With PBEsol on HSE06 geometries, we obtain for the As_Si-V_Si complex in 4H-SiC (4H polytype, charge -2, spin 1/2, on the quasi-cubic site of Si and the quasi-cubic site of Si, about C1 symmetry) a total arsenic spin population of 0.00 electrons, a total carbon spin population of 0.93 electrons and a total silicon spin population of 0.07 electrons.